According to r²SCAN+rVV10, the reaction Ru(tmm)(CO)3 → Ru(tmm)(CO)2* + CO (Ru(tmm)(CO)3 = tricarbonyl(trimethylenemethane)ruthenium) on amorphous HfO2 bearing 6.7 fluorine atoms per square nanometer (1.19 nm² supercell) (remark: one patch of a glass that a learned potential made; the slab has a lower form) has a Bader partial charge on the reacting F atom in the transition-state structure of -0.79 e, a Bader partial charge on the reacting Ru atom in the transition-state structure of 0.89 e and a Bader partial charge on the reacting C atom in the transition-state structure of 1.02 e.